[r2SCAN+rVV10] Co grown pseudomorphically on Au(110) (remark: this method missed its lab check on wetting; includes a change of the substrate itself; a form with a torn or sheared substrate is lower; the reference is hcp Co, though this method puts fcc lower): energy per atom to add monolayer 1 from the unstrained bulk metal (negative if it wets) = 0.73 eV, change in surface energy from the first monolayer, against the bulk metal = 0.99 J/m²
[rev-vdW-DF2] pseudomorphic Ti on Pt(100) (remark: the same calculation in r2SCAN+rVV10 missed its lab check on wetting): energy per atom to add monolayer 1 from the unstrained bulk metal (negative if it wets) = -0.95 eV, energy per atom to add monolayer 2 from the unstrained bulk metal = -0.28 eV, energy per atom to add monolayer 3 from the unstrained bulk metal = 0.04 eV, change in surface energy from the first monolayer, against the bulk metal = -1.95 J/m², binding energy per atom of the first monolayer against free atoms (positive if bound) = 6.34 eV, energy per atom to bury the first monolayer under the substrate's top layer = -1.83 eV
[PBEsol] Ru grown pseudomorphically on Au(100) (remark: the same calculation in r2SCAN+rVV10 missed its lab check on wetting): energy per atom to add monolayer 1 from the unstrained bulk metal (negative if it wets) = 2.12 eV, energy per atom to add monolayer 2 from the unstrained bulk metal = -0.41 eV, energy per atom to add monolayer 3 from the unstrained bulk metal = 0.85 eV, change in surface energy from the first monolayer, against the bulk metal = 4.07 J/m², binding energy per atom of the first monolayer against free atoms (positive if bound) = 5.65 eV, energy per atom to bury the first monolayer under the substrate's top layer = -0.90 eV
[r2SCAN+rVV10] coherent Hf film on TiN(111) whose next N plane is entirely O (remark: this method missed its lab check on wetting; an idealized termination): energy per atom to add monolayer 1 from the unstrained bulk metal (negative if it wets) = 0.62 eV, energy per atom to add monolayer 2 from the unstrained bulk metal = -0.14 eV, energy per atom to add monolayer 3 from the unstrained bulk metal = 0.21 eV, change in surface energy from the first monolayer, against the bulk metal = 1.29 J/m², binding energy per atom of the first monolayer against free atoms (positive if bound) = 6.06 eV
[RPBE] Fe grown pseudomorphically on Cu(110) (remark: the same calculation in r2SCAN+rVV10 missed its lab check on wetting): energy per atom to add monolayer 1 from the unstrained bulk metal (negative if it wets) = 0.81 eV, energy per atom to add monolayer 2 from the unstrained bulk metal = -0.04 eV, energy per atom to add monolayer 3 from the unstrained bulk metal = 0.09 eV, change in surface energy from the first monolayer, against the bulk metal = 1.37 J/m², binding energy per atom of the first monolayer against free atoms (positive if bound) = 3.45 eV, energy per atom to bury the first monolayer under the substrate's top layer = -0.30 eV
[PBEsol] Rh grown pseudomorphically on Au(111) (remark: the same calculation in r2SCAN+rVV10 missed its lab check on wetting): energy per atom to add monolayer 1 from the unstrained bulk metal (negative if it wets) = 1.14 eV, energy per atom to add monolayer 2 from the unstrained bulk metal = 0.10 eV, energy per atom to add monolayer 3 from the unstrained bulk metal = 0.22 eV, change in surface energy from the first monolayer, against the bulk metal = 2.52 J/m², binding energy per atom of the first monolayer against free atoms (positive if bound) = 5.54 eV, energy per atom to bury the first monolayer under the substrate's top layer = -0.55 eV
[RPBE] Cu grown pseudomorphically on Ru(0001) (remark: the same calculation in r2SCAN+rVV10 missed its lab check on wetting): energy per atom to add monolayer 1 from the unstrained bulk metal (negative if it wets) = -0.24 eV, energy per atom to add monolayer 2 from the unstrained bulk metal = 0.01 eV, energy per atom to add monolayer 3 from the unstrained bulk metal = 0.04 eV, change in surface energy from the first monolayer, against the bulk metal = -0.60 J/m², binding energy per atom of the first monolayer against free atoms (positive if bound) = 3.28 eV, energy per atom to bury the first monolayer under the substrate's top layer = 0.92 eV
[PBEsol] pseudomorphic W on Pd(110) (remark: the same calculation in r2SCAN+rVV10 missed its lab check on wetting): energy per atom to add monolayer 1 from the unstrained bulk metal (negative if it wets) = 1.08 eV, energy per atom to add monolayer 2 from the unstrained bulk metal = 0.18 eV, energy per atom to add monolayer 3 from the unstrained bulk metal = 0.48 eV, change in surface energy from the first monolayer, against the bulk metal = 1.62 J/m², binding energy per atom of the first monolayer against free atoms (positive if bound) = 8.07 eV, energy per atom to bury the first monolayer under the substrate's top layer = -1.25 eV
[rev-vdW-DF2] pseudomorphic Co on Nb(110) (remark: the same calculation in r2SCAN+rVV10 missed its lab check on wetting): energy per atom to add monolayer 1 from the unstrained bulk metal (negative if it wets) = 0.23 eV, energy per atom to add monolayer 2 from the unstrained bulk metal = 0.50 eV, energy per atom to add monolayer 3 from the unstrained bulk metal = 0.45 eV, change in surface energy from the first monolayer, against the bulk metal = 0.48 J/m², binding energy per atom of the first monolayer against free atoms (positive if bound) = 4.94 eV, energy per atom to bury the first monolayer under the substrate's top layer = 0.08 eV
[r2SCAN+rVV10] Re grown pseudomorphically on Au(100) (remark: this method missed its lab check on wetting): energy per atom to add monolayer 1 from the unstrained bulk metal (negative if it wets) = 2.72 eV, energy per atom to add monolayer 2 from the unstrained bulk metal = -0.83 eV, energy per atom to add monolayer 3 from the unstrained bulk metal = 0.77 eV, change in surface energy from the first monolayer, against the bulk metal = 5.19 J/m², binding energy per atom of the first monolayer against free atoms (positive if bound) = 5.24 eV, energy per atom to bury the first monolayer under the substrate's top layer = -1.10 eV
[rev-vdW-DF2] Ni grown pseudomorphically on the clean TiN(100) surface (remark: the same calculation in r2SCAN+rVV10 missed its lab check on wetting): energy per atom to add monolayer 1 from the unstrained bulk metal (negative if it wets) = 1.05 eV, energy per atom to add monolayer 2 from the unstrained bulk metal = -0.02 eV, energy per atom to add monolayer 3 from the unstrained bulk metal = 0.00 eV, change in surface energy from the first monolayer, against the bulk metal = 1.89 J/m²
[rev-vdW-DF2] Al grown pseudomorphically on Pd(111) (remark: the same calculation in r2SCAN+rVV10 missed its lab check on wetting): energy per atom to add monolayer 1 from the unstrained bulk metal (negative if it wets) = -1.04 eV, energy per atom to add monolayer 2 from the unstrained bulk metal = -0.13 eV, energy per atom to add monolayer 3 from the unstrained bulk metal = 0.06 eV, change in surface energy from the first monolayer, against the bulk metal = -2.52 J/m², binding energy per atom of the first monolayer against free atoms (positive if bound) = 4.39 eV, energy per atom to bury the first monolayer under the substrate's top layer = -0.82 eV
[PBEsol] Ni grown pseudomorphically on Au(111) (remark: the same calculation in r2SCAN+rVV10 missed its lab check on wetting): energy per atom to add monolayer 1 from the unstrained bulk metal (negative if it wets) = 1.09 eV, energy per atom to add monolayer 2 from the unstrained bulk metal = 0.32 eV, energy per atom to add monolayer 3 from the unstrained bulk metal = 0.51 eV, change in surface energy from the first monolayer, against the bulk metal = 2.42 J/m², binding energy per atom of the first monolayer against free atoms (positive if bound) = 4.37 eV, energy per atom to bury the first monolayer under the substrate's top layer = -0.69 eV
[rev-vdW-DF2] Ru grown pseudomorphically on Ir(100) (remark: the same calculation in r2SCAN+rVV10 missed its lab check on wetting): energy per atom to add monolayer 1 from the unstrained bulk metal (negative if it wets) = 0.19 eV, energy per atom to add monolayer 2 from the unstrained bulk metal = 0.02 eV, energy per atom to add monolayer 3 from the unstrained bulk metal = 0.14 eV, change in surface energy from the first monolayer, against the bulk metal = 0.40 J/m², binding energy per atom of the first monolayer against free atoms (positive if bound) = 6.97 eV, energy per atom to bury the first monolayer under the substrate's top layer = -0.33 eV
[rev-vdW-DF2] V grown pseudomorphically on Cu(100) (remark: the same calculation in r2SCAN+rVV10 missed its lab check on wetting): energy per atom to add monolayer 1 from the unstrained bulk metal (negative if it wets) = 0.78 eV, energy per atom to add monolayer 2 from the unstrained bulk metal = -0.23 eV, energy per atom to add monolayer 3 from the unstrained bulk metal = 0.15 eV, change in surface energy from the first monolayer, against the bulk metal = 1.92 J/m², energy per atom to bury the first monolayer under the substrate's top layer = -0.48 eV
[PBEsol] pseudomorphic Mo on Ir(111) (remark: the same calculation in r2SCAN+rVV10 missed its lab check on wetting): energy per atom to add monolayer 1 from the unstrained bulk metal (negative if it wets) = -0.01 eV, energy per atom to add monolayer 2 from the unstrained bulk metal = 0.30 eV, energy per atom to add monolayer 3 from the unstrained bulk metal = 0.37 eV, change in surface energy from the first monolayer, against the bulk metal = -0.02 J/m², binding energy per atom of the first monolayer against free atoms (positive if bound) = 7.13 eV, energy per atom to bury the first monolayer under the substrate's top layer = -0.87 eV
[r2SCAN+rVV10] V grown pseudomorphically on Al(100) (remark: this method missed its lab check on wetting): energy per atom to add monolayer 1 from the unstrained bulk metal (negative if it wets) = 0.78 eV, energy per atom to add monolayer 2 from the unstrained bulk metal = 0.03 eV, energy per atom to add monolayer 3 from the unstrained bulk metal = 0.08 eV, change in surface energy from the first monolayer, against the bulk metal = 1.57 J/m², binding energy per atom of the first monolayer against free atoms (positive if bound) = 4.13 eV, energy per atom to bury the first monolayer under the substrate's top layer = -1.01 eV
[r2SCAN+rVV10] pseudomorphic Ir on Ag(100) (remark: this method missed its lab check on wetting): energy per atom to add monolayer 1 from the unstrained bulk metal (negative if it wets) = 2.03 eV, energy per atom to add monolayer 2 from the unstrained bulk metal = -0.28 eV, energy per atom to add monolayer 3 from the unstrained bulk metal = 0.28 eV, change in surface energy from the first monolayer, against the bulk metal = 3.92 J/m², binding energy per atom of the first monolayer against free atoms (positive if bound) = 5.55 eV, energy per atom to bury the first monolayer under the substrate's top layer = -0.68 eV
[r2SCAN+rVV10] pseudomorphic Ti on clean cubic TaN(100) (remark: this method missed its lab check on wetting; depends on the slab's thickness, as the crystal is unstable; a soft, vacancy-free slab, unlike the real crystal; the slab's layers can slide, which moves energies by 0.2 eV): energy per atom to add monolayer 1 from the unstrained bulk metal (negative if it wets) = -0.44 eV, energy per atom to add monolayer 2 from the unstrained bulk metal = -0.18 eV, change in surface energy from the first monolayer, against the bulk metal = -0.73 J/m², binding energy per atom of the first monolayer against free atoms (positive if bound) = 5.31 eV
[r2SCAN+rVV10] Os grown pseudomorphically on Ag(111) (remark: this method missed its lab check on wetting): energy per atom to add monolayer 1 from the unstrained bulk metal (negative if it wets) = 2.39 eV, energy per atom to add monolayer 2 from the unstrained bulk metal = -0.29 eV, energy per atom to add monolayer 3 from the unstrained bulk metal = 0.15 eV, change in surface energy from the first monolayer, against the bulk metal = 5.31 J/m², binding energy per atom of the first monolayer against free atoms (positive if bound) = 6.18 eV, energy per atom to bury the first monolayer under the substrate's top layer = -0.47 eV
[PBEsol] epitaxial Mg film lattice-matched in plane to bare Ti-terminated TiN(111) (remark: the same calculation in r2SCAN+rVV10 missed its lab check on wetting; the slab's magnetism may be an artefact): energy per atom to add monolayer 1 from the unstrained bulk metal (negative if it wets) = -0.63 eV, energy per atom to add monolayer 2 from the unstrained bulk metal = -0.05 eV, energy per atom to add monolayer 3 from the unstrained bulk metal = 0.01 eV, change in surface energy from the first monolayer, against the bulk metal = -1.31 J/m², binding energy per atom of the first monolayer against free atoms (positive if bound) = 2.35 eV
[PBEsol] Ti grown pseudomorphically on Mg(0001) (remark: the same calculation in r2SCAN+rVV10 missed its lab check on wetting): energy per atom to add monolayer 1 from the unstrained bulk metal (negative if it wets) = 1.27 eV, energy per atom to add monolayer 2 from the unstrained bulk metal = -0.20 eV, change in surface energy from the first monolayer, against the bulk metal = 2.34 J/m², binding energy per atom of the first monolayer against free atoms (positive if bound) = 4.55 eV, energy per atom to bury the first monolayer under the substrate's top layer = -0.57 eV
[RPBE] Nb grown pseudomorphically on Al(111) (remark: the same calculation in r2SCAN+rVV10 missed its lab check on wetting): energy per atom to add monolayer 1 from the unstrained bulk metal (negative if it wets) = 0.62 eV, energy per atom to add monolayer 2 from the unstrained bulk metal = 0.07 eV, energy per atom to add monolayer 3 from the unstrained bulk metal = 0.17 eV, change in surface energy from the first monolayer, against the bulk metal = 1.39 J/m², binding energy per atom of the first monolayer against free atoms (positive if bound) = 5.77 eV, energy per atom to bury the first monolayer under the substrate's top layer = -0.84 eV
[PBEsol] Au grown pseudomorphically on Al(110) (remark: the same calculation in r2SCAN+rVV10 missed its lab check on wetting): energy per atom to add monolayer 1 from the unstrained bulk metal (negative if it wets) = -0.79 eV, energy per atom to add monolayer 2 from the unstrained bulk metal = 0.19 eV, energy per atom to add monolayer 3 from the unstrained bulk metal = 0.02 eV, change in surface energy from the first monolayer, against the bulk metal = -1.11 J/m², binding energy per atom of the first monolayer against free atoms (positive if bound) = 4.52 eV, energy per atom to bury the first monolayer under the substrate's top layer = 0.17 eV
[PBEsol] Ni grown pseudomorphically on Ta(110) (remark: the same calculation in r2SCAN+rVV10 missed its lab check on wetting): energy per atom to add monolayer 1 from the unstrained bulk metal (negative if it wets) = -0.28 eV, energy per atom to add monolayer 2 from the unstrained bulk metal = 0.75 eV, energy per atom to add monolayer 3 from the unstrained bulk metal = 0.41 eV, change in surface energy from the first monolayer, against the bulk metal = -0.60 J/m², binding energy per atom of the first monolayer against free atoms (positive if bound) = 5.74 eV, energy per atom to bury the first monolayer under the substrate's top layer = 0.46 eV
[rev-vdW-DF2] Co grown pseudomorphically on Ru(0001) (remark: the same calculation in r2SCAN+rVV10 missed its lab check on wetting): energy per atom to add monolayer 1 from the unstrained bulk metal (negative if it wets) = 0.09 eV, energy per atom to add monolayer 2 from the unstrained bulk metal = 0.12 eV, energy per atom to add monolayer 3 from the unstrained bulk metal = 0.23 eV, change in surface energy from the first monolayer, against the bulk metal = 0.22 J/m², binding energy per atom of the first monolayer against free atoms (positive if bound) = 5.08 eV, energy per atom to bury the first monolayer under the substrate's top layer = 0.31 eV
[PBEsol] Os grown pseudomorphically on the clean TaC(100) surface (remark: the same calculation in r2SCAN+rVV10 missed its lab check on wetting): energy per atom to add monolayer 1 from the unstrained bulk metal (negative if it wets) = 1.83 eV, energy per atom to add monolayer 2 from the unstrained bulk metal = 0.53 eV, energy per atom to add monolayer 3 from the unstrained bulk metal = 0.69 eV, change in surface energy from the first monolayer, against the bulk metal = 2.96 J/m², binding energy per atom of the first monolayer against free atoms (positive if bound) = 7.63 eV
[rev-vdW-DF2] V grown pseudomorphically on the clean TiN(100) surface (remark: the same calculation in r2SCAN+rVV10 missed its lab check on wetting): energy per atom to add monolayer 1 from the unstrained bulk metal (negative if it wets) = 1.12 eV, energy per atom to add monolayer 2 from the unstrained bulk metal = -0.50 eV, energy per atom to add monolayer 3 from the unstrained bulk metal = -0.23 eV, change in surface energy from the first monolayer, against the bulk metal = 2.00 J/m²
[rev-vdW-DF2] pseudomorphic Pd on Mo(100) (remark: the same calculation in r2SCAN+rVV10 missed its lab check on wetting): energy per atom to add monolayer 1 from the unstrained bulk metal (negative if it wets) = -0.83 eV, energy per atom to add monolayer 2 from the unstrained bulk metal = -0.13 eV, energy per atom to add monolayer 3 from the unstrained bulk metal = 0.19 eV, change in surface energy from the first monolayer, against the bulk metal = -1.33 J/m², binding energy per atom of the first monolayer against free atoms (positive if bound) = 4.85 eV, energy per atom to bury the first monolayer under the substrate's top layer = 1.83 eV
[PBEsol] W grown pseudomorphically on Mo(110) (remark: the same calculation in r2SCAN+rVV10 missed its lab check on wetting): energy per atom to add monolayer 1 from the unstrained bulk metal (negative if it wets) = 0.15 eV, energy per atom to add monolayer 2 from the unstrained bulk metal = 0.03 eV, energy per atom to add monolayer 3 from the unstrained bulk metal = 0.02 eV, change in surface energy from the first monolayer, against the bulk metal = 0.34 J/m², binding energy per atom of the first monolayer against free atoms (positive if bound) = 9.00 eV, energy per atom to bury the first monolayer under the substrate's top layer = -0.14 eV
[PBEsol] epitaxial Zr film lattice-matched in plane to bare Ti-terminated TiN(111) (remark: the same calculation in r2SCAN+rVV10 missed its lab check on wetting; the slab's magnetism may be an artefact; a layer relaxed to another structure in this method): energy per atom to add monolayer 1 from the unstrained bulk metal (negative if it wets) = -0.19 eV, energy per atom to add monolayer 2 from the unstrained bulk metal = 0.10 eV, change in surface energy from the first monolayer, against the bulk metal = -0.40 J/m², binding energy per atom of the first monolayer against free atoms (positive if bound) = 6.98 eV
[rev-vdW-DF2] Os grown pseudomorphically on Ni(110) (remark: the same calculation in r2SCAN+rVV10 missed its lab check on wetting; the program warned about an electronic state): energy per atom to add monolayer 1 from the unstrained bulk metal (negative if it wets) = 1.12 eV, energy per atom to add monolayer 2 from the unstrained bulk metal = 0.65 eV, energy per atom to add monolayer 3 from the unstrained bulk metal = 0.97 eV, change in surface energy from the first monolayer, against the bulk metal = 2.07 J/m², binding energy per atom of the first monolayer against free atoms (positive if bound) = 7.60 eV, energy per atom to bury the first monolayer under the substrate's top layer = -0.68 eV